Task: estimate the DFT-LDA result for Zr₃MoCu₂ (space group P4/mmm, tetragonal) (remark: doubtful: it includes the strain energy of another functional's geometry).
Answer: ΔHf -0.08 eV/atom

Task: estimate the TASK result for ordered Rb₁.₅K₀.₅Se (space group P4̄m2, tetragonal).
Answer: electron effective mass m* 0.41 m₀

Q: What does DFT (r2SCAN) give for Cs₂Rb₂AuBr₃ (space group Cmmm, orthorhombic)?
A: The average distance from Rb to its 6 nearest neighbors is 3.568 Å.

Q: What does DFT (PBEsol) give for LuCo₂Ge₂ (space group I4/mmm, tetragonal) (uniaxial strain ε = -1.5% along [001])?
A: The min. optical phonon freq. at Γ (imag. as negative) is 108.5 cm-1.

Task: estimate the DFT (r2SCAN) result for TiV (space group Pm-3m) (remark: not the ground state; doubtful).
Answer: DOS within ~0.2 eV of EF 2.177 states/eV per atom and average electron speed at the Fermi level 3.142 10⁵ m/s

Task: estimate the DFT (r2SCAN) result for In2Al2P3Sb (space group R3m).
Answer: electron effective mass m* 0.12 m₀

Task: estimate the DFT (PBEsol) result for TaRhPt (space group Imm2, orthorhombic).
Answer: ρ(300 K) 18.4 uOhm cm

Task: estimate the GW (G0W0@r2SCAN) result for Ba₃Hf₂O₇ (space group I4/mmm, tetragonal) (+0.75% biaxial strain parallel to (100)).
Answer: theoretical band-gap energy 5.02 eV